{"formula": "SnGe4C", "sg": "Cm", "case": "(010) surface, 7.6 Å film", "xc": "optB86b-vdW", "ionisation energy [eV]": 4.58}